HSE06 with spin–orbit coupling run on Ge2 K2 O6 Zn1 in C222_1, holes finished: Seebeck coefficient α for a doping density of 1e+18/cm³ at 900 K = 804 μV/K, Seebeck coefficient α for a doping density of 1e+19/cm³ at 900 K = 606 μV/K, Seebeck coefficient α for a doping density of 1e+20/cm³ at 900 K = 408 μV/K, Seebeck coefficient α for a doping density of 1e+21/cm³ at 900 K = 216 μV/K
HSE06 with spin–orbit coupling run on ScSnSe3 in Cmc21, electrons finished: Seebeck coefficient α for a doping density of 1e+18/cm³ at 900 K = 4 μV/K, Seebeck coefficient α for a doping density of 1e+19/cm³ at 900 K = 4 μV/K, Seebeck coefficient α for a doping density of 1e+20/cm³ at 900 K = 4 μV/K, Seebeck coefficient α for a doping density of 1e+21/cm³ at 900 K = 7 μV/K
HSE06 with spin–orbit coupling run on Al1 Mo1 O7 V1 in Pnma, conduction-band electrons finished: Seebeck coefficient α for a doping density of 1e+18/cm³ at 900 K = -759 μV/K, Seebeck coefficient α for a doping density of 1e+19/cm³ at 900 K = -561 μV/K, Seebeck coefficient α for a doping density of 1e+20/cm³ at 900 K = -361 μV/K, Seebeck coefficient α for a doping density of 1e+21/cm³ at 900 K = -154 μV/K
r2SCAN with spin–orbit coupling run on SrSiO3 in Pm-3m, electrons finished: Seebeck coefficient α for a doping density of 1e+18/cm³ at 900 K = -498 μV/K, Seebeck coefficient α for a doping density of 1e+19/cm³ at 900 K = -302 μV/K, Seebeck coefficient α for a doping density of 1e+20/cm³ at 900 K = -127 μV/K